Calculated properties

monoclinic HfO$_2$ (No. 14), Sn–C defect pair (Sn$_{Hf}$–C$_{O}$), on O bonded to 4 Hf at 2.20 Å on average, magnetization 2 μB per cell at charge 0 and 1 μB per cell at charge -1, not the lowest-energy form at charge 0 | HSE06 + one-dimensional multiphonon theory (remark: one charge is never the lowest (negative U); the host also self-traps holes; other routes probably dominate; such values missed their lab check badly, and real capture can be far faster) | direct multiphonon hole capture cross-section at 300 K, charge state -1: 6.6e-24 cm² | direct multiphonon hole capture cross-section at 150 K, charge state -1: 1.1e-24 cm² | direct multiphonon hole capture cross-section at 450 K, charge state -1: 5.3e-23 cm² | C$_p$ (300 K, direct multiphonon capture, defect charge q = -1 before capture): 4.4e-17 cm³/s | apparent activation energy E$_σ$ for hole capture at charge -1, from the cross-section near 300 K: 0.11 eV
wurtzite GaN, vacancy–Fe defect pair (V$_{Ga}$–Fe$_{Ga}$), total spin moment of 2 μB in the 0 charge state and 3 μB in the -1 charge state | HSE06 + one-dimensional multiphonon theory (remark: the spin is unsure; may be a broken-symmetry spin state; the carrier changes its orbital on the way; from an extrapolated curve; other routes probably dominate; such values missed their lab check badly, and real capture can be far faster) | electron trapping cross-section at 300 K, direct multiphonon mechanism, trap charge 0 before capture: 1.9e-24 cm² | electron trapping cross-section at 450 K, direct multiphonon mechanism, trap charge 0 before capture: 1.1e-23 cm² | electron capture coefficient C$_n$ at 300 K by direct multiphonon capture, initial charge state 0: 4.9e-17 cm³/s | E$_σ$ for electron capture near 300 K, initial charge state q = 0: 0.09 eV | direct multiphonon hole capture cross-section at 300 K, charge state -1: 7.3e-19 cm² | direct multiphonon hole capture cross-section at 150 K, charge state -1: 5.5e-19 cm²
3C-SiC (No. 216), Mg atom occupying a Si lattice site (Mg$_{Si}$), total spin moment of 2 μB in the 0 charge state and 1 μB in the -1 charge state | HISS + one-dimensional multiphonon theory with HSE06 coupling (remark: from an extrapolated curve; other routes probably dominate; such values missed their lab check badly, and real capture can be far faster) | electron trapping cross-section at 300 K, direct multiphonon mechanism, trap charge 0 before capture: 1.9e-22 cm² | direct multiphonon hole capture cross-section at 300 K, charge state -1: 2.8e-15 cm²
diamond cubic Si (No. 227), O–Au defect pair (O$_{i}$–Au$_{Si}$), total spin moment of 1 μB in the 0 charge state and 0 μB in the -1 charge state | HISS + one-dimensional multiphonon theory with HSE06 coupling (remark: from an extrapolated curve; other routes probably dominate; such values missed their lab check badly, and real capture can be far faster) | direct multiphonon hole capture cross-section at 300 K, charge state -1: 4e-24 cm²